MACE-MPA-0 (machine-learned potential) gives a monoclinic BiVO4(100) slab (C2, No. 5) (9.5 Å thick layer) a surface energy of 0.35 J/m².

GGA-PBEsol gives a tetragonal LaScP(100) slab (I4/mmm, No. 139) (4.2 Å thick layer) a surface energy of 1.06 J/m².

r²SCAN gives a monoclinic Cs2WO2F4(010) slab (C2/m, No. 12) (9.2 Å thick layer) a surface energy of 0.25 J/m².

GGA-PBEsol gives a monoclinic Rh2In5(001) slab (C2/m, No. 12) (14.3 Å thick layer) a surface energy of 1.04 J/m².

SevenNet-0 (machine-learned potential) predicts that a trigonal Fe5Ge(11-20) slab (P-3m1, No. 164) (8.0 Å thick layer) has a surface energy of 1.53 J/m².

r2SCAN+rVV10 predicts that a tetragonal PdS(101) slab (P42/mmc, No. 131) (12.1 Å thick layer) has a surface energy of 0.91 J/m².

HSE predicts that the (110) surface of YSc2Cu (Cmcm) (4.2 Å film) (remark: doubtful: it includes the strain energy of another functional's geometry) has a surface energy of 1.37 J/m².

DFT-LDA gives a tetragonal Tl4InBr5(100) slab (I4/m, No. 87) (10.3 Å thick layer) (remark: doubtful: it includes the strain energy of another functional's geometry) a surface energy of 0.17 J/m².